Simulation summary

crystal  symmetry  case  theory  remark  relative energy vs. the R3m ordering with 15% heteroatomic pairs [meV atom⁻¹]
SSeTa  R3m, #160  R3m order with 30% unlike pairs  mBEEF  doubtful: it includes the strain energy of another functional's geometry  -0.785